DFT results

[r²SCAN] SrUPt₂ (Pmmn, No. 59): heat of formation = -0.87 eV/atom
[r2SCAN+rVV10] RbNa₂Th₆Mg₈P₈N₆H (P3m1, No. 156): heat of formation = -1.28 eV/atom